Within r2SCAN meta-GGA, an O atom (bonded to 4 In at 2.04 to 2.30 Å) in amorphous In-Zn oxide (In:Zn = 5:1) (defect-free, quenched sample 6) (remark: such values missed their lab check; a learned potential made the glass) is found to have an oxygen-17 quadrupolar coupling C_Q of 2.68 MHz and a quadrupolar asymmetry parameter ηQ of 0.80.
Within r2SCAN meta-GGA, an O atom (bonded to 4 Zn; to 5 Zn without the defect; 3.63 Å from the defect) at interstitial H (charge -1; as a hydroxyl; nearest metals Zn at 2.3 Å, Zn at 2.3 Å, Ga at 2.4 Å, Zn at 2.4 Å and Zn at 2.6 Å) in amorphous Ga-Zn oxide (Ga:Zn = 1:5) (remark: such values missed their lab check; a learned potential made the glass; it may ionize in a larger cell; metals trap two of the electrons, and in HSE06 such forms are almost never as stable as charge +1) is found to have an oxygen-17 quadrupolar coupling C_Q of -2.54 MHz and a quadrupolar asymmetry parameter ηQ of 0.82.
Within LAK on r2SCAN geometries, an O atom (bonded to 2 In, 1 Ga and 1 Zn; to 3 In and 1 Ga without the defect; 2.39 Å from the defect) at interstitial H (charge -1; as H on metal; nearest metals In at 1.9 Å, In at 2.2 Å, In at 2.7 Å, In at 2.8 Å and Ga at 2.9 Å) in amorphous In-Ga-Zn-O (In:Ga:Zn = 3:2:1) (remark: such values missed their lab check; a learned potential made the glass; usually not the lowest form at this charge) is found to have an oxygen-17 quadrupolar coupling C_Q of 3.23 MHz.
Within HSE06 on r2SCAN geometries, an O atom (bonded to 1 In and 2 Ga; 3.04 Å from the defect) at an O vacancy (charge +2; the missing O was bonded to 1 In and 2 Ga; nearest metals Ga at 2.1 Å, Ga at 2.4 Å, Ga at 2.8 Å, In at 3.2 Å and Ga at 3.4 Å) in indium gallium oxide (amorphous, 1 In per 2 Ga) (remark: such values missed their lab check; a learned potential made the glass; includes a lasting rearrangement of the glass) is found to have an oxygen-17 quadrupolar coupling C_Q of 6.21 MHz.
An O atom (bonded to 3 In; 3.95 Å from the defect) at an O vacancy with one H 4.0 Å away (charge -1; as H on metal; the missing O was bonded to 4 In; the metals nearest to the vacant site are In at 1.7 Å, In at 1.9 Å, In at 2.0 Å, Zn at 3.7 Å and Ga at 3.8 Å) in amorphous In-Ga-Zn-O (In:Ga:Zn = 4:1:1) was studied in r2SCAN meta-GGA (remark: such values missed their lab check; a learned potential made the glass; metals trap two of the electrons, and in HSE06 such forms are almost never as stable as charge +1), where its oxygen-17 quadrupolar coupling C_Q equals 4.57 MHz and its quadrupolar asymmetry parameter ηQ equals 0.53.
Within LAK on r2SCAN geometries, an O atom (bonded to 1 Ga and 2 Zn; 3.21 Å from the defect) at an O vacancy holding one H (charge +1; as H on metal; the missing O was bonded to 2 Ga and 1 Zn; nearest metals Ga at 1.8 Å, Ga at 2.2 Å, Zn at 2.4 Å, Ga at 2.9 Å and Ga at 3.1 Å) in gallium zinc oxide (amorphous, 5 Ga per 1 Zn) (remark: such values missed their lab check; a learned potential made the glass) is found to have an oxygen-17 quadrupolar coupling C_Q of 4.50 MHz.
An O atom (of a hydroxyl; neighbours In at 2.08 Å (which has 6 O), In at 2.29 Å (6 O), In at 2.51 Å (7 O); H at 0.982 Å; 0.98 Å from the defect) at interstitial H (charge +1; as a hydroxyl; nearest metals Zn at 2.5 Å, In at 2.5 Å, Ga at 2.7 Å, In at 2.7 Å and In at 2.9 Å) in amorphous In-Ga-Zn-O (In:Ga:Zn = 2:1:1) was studied in HSE06 on r2SCAN geometries (remark: such values missed their lab check; a learned potential made the glass; includes a lasting rearrangement of the glass; the sign means little, as η is near 1), where its oxygen-17 quadrupolar coupling C_Q equals 5.40 MHz and its quadrupolar asymmetry parameter ηQ equals 0.80.
Within LAK on r2SCAN geometries, an O atom (bonded to 1 In, 1 Ga and 1 Zn; 3.35 Å from the defect) at an O vacancy holding two H (charge 0; as two H on metals; the missing O was bonded to 1 In, 1 Ga and 2 Zn; nearest metals Zn at 1.9 Å, Zn at 2.0 Å, In at 2.2 Å, Ga at 2.3 Å and Ga at 3.6 Å) in amorphous In-Ga-Zn oxide (In:Ga:Zn = 1:4:1) (remark: such values missed their lab check; a learned potential made the glass; includes a lasting rearrangement of the glass) is found to have an oxygen-17 quadrupolar coupling C_Q of 5.39 MHz.